DFT results

CaTlSbBr2Cl4 (space group C2) | r²SCAN | mean electronic dielectric constant ε∞ 3.523 | mean long-wavelength refractive index 1.877